{"compound": "AuTi2C MAX phase", "method": "r²SCAN", "compression modulus [GPa]": 172}
{"compound": "Nb5Bi4", "space_group": "I4/m", "method": "r²SCAN", "L*": 76, "colour parameter a*": 2, "b* value": 2, "C*": 3}
{"compound": "Sn3AgMg4Ba2", "space_group": "P-4m2, #115", "method": "r²SCAN", "nearest-neighbour Mg–Ag distance [Å]": 2.84, "nearest-neighbour Mg–Sn distance [Å]": 2.84, "nearest-neighbour Ba–Sn distance [Å]": 3.74}
{"compound": "C15H16N4O4", "space_group": "C222_1, #20", "method": "r²SCAN+rVV10", "hull distance [meV atom⁻¹]": 229, "cohesion energy [eV atom⁻¹]": 4.93, "calculated density [g/cm3]": 1.49}
{"compound": "ZnLa2Si3", "space_group": "P-6m2, #187", "method": "r²SCAN", "width of the energy range where the principal components of Re ε differ in sign [eV]": 0.00, "average interband ε₂ between 800 and 2500 nm": 38}
{"compound": "PaCsBr6", "space_group": "R-3m, #166", "method": "r²SCAN+rVV10", "mean Bader charge on cesium atoms [e]": 0.92, "mean Bader charge on protactinium atoms [e]": 2.43, "mean Bader charge on bromine atoms [e]": -0.56}
{"compound": "Cl", "space_group": "Cmce, #64", "method": "r²SCAN+rVV10", "energy spacing of the two uppermost valence bands [eV]": 0.00}
{"compound": "In5Mn2Ti4", "space_group": "P2/m, #10", "method": "r²SCAN", "formation energy from the elements [eV atom⁻¹]": -0.20}
{"compound": "SnGa3Ag", "space_group": "P2_1/m, #11", "method": "r²SCAN", "L*": 91, "colour parameter a*": 1, "b* value": 1, "C*": 1}
{"compound": "CaPd6Bi6", "space_group": "Immm", "method": "r²SCAN", "resistivity–mean free path product along the worst axis [×10⁻¹⁶ Ω m²]": 18.3}
{"compound": "LaPdBN", "space_group": "P4/nmm", "method": "r²SCAN", "unscreened plasma frequency [eV]": 4.66, "r.m.s. Fermi speed [×10⁵ m/s]": 5.62, "bulk resistivity × electron mean free path [×10⁻¹⁶ Ω m²]": 13.3, "lowest free-carrier plasma energy [eV]": 4.52, "maximum plasma energy ħω_p [eV]": 4.73, "resistivity × MFP along the best axis [×10⁻¹⁶ Ω m²]": 12.5}
{"compound": "C14H11N2O11Tb", "space_group": "P-1", "method": "r²SCAN+rVV10", "remark": "4f levels left out", "hull distance [meV atom⁻¹]": 160, "calculated density [g/cm3]": 2.38}